First-principles data

| compound | case | functional | remark | mean QTAIM charge q(Ga) of 2 atoms 3.2 Å from the centre of the defect [e] | mean QTAIM charge q(O) of 2 atoms 3.6 Å from the centre of the defect [e] | mean QTAIM charge q(O) of 2 atoms 3.7 Å from the centre of the defect [e] |
|---|---|---|---|---|---|---|
| beta-gallium oxide | vacancy-calcium pair (Va(O)–Ca(Ga)), -1 charge state, on the oxygen site coordinated by 3 Ga at 1.84 to 1.94 Å and the gallium site coordinated by 6 O at 1.94 to 2.07 Å | DFT-r2SCAN | the vacancy's electrons may be shared out unevenly | 1.99 | -1.30 | -1.31 |